Simulation summary

compound; space group; case; method; hole DOS effective mass (G0W0) [m_e]
Ge2Se6SnZr; #149; start: r²SCAN, carriers: holes; G0W0 from r²SCAN, with spin-orbit coupling where it matters, at 300 K; 1.96
Sr3PbSeS3; P4/mmm; -; G0W0 from r²SCAN, with spin-orbit coupling where it matters, at 300 K; 0.16
GeO2; #60; start: r²SCAN, carriers: holes; G0W0 from r²SCAN, with spin-orbit coupling where it matters, at 300 K; 4.96
Al2BeS4; #62; start: r²SCAN, carriers: holes; G0W0 from r²SCAN, with spin-orbit coupling where it matters, at 300 K; 4.08
AuS2Sc; #166; -; G0W0 from r²SCAN, with spin-orbit coupling where it matters, at 300 K; 0.59
Se6Si2SnZr; #149; start: r²SCAN, carriers: holes; G0W0 from r²SCAN, with spin-orbit coupling where it matters, at 300 K; 3.57